Computed values

formula; theory; ΔE_mix vs. Fm-3m Pd and Fm-3m Co [meV atom⁻¹]
L12 CoPd3; MEAM (force field); -87.56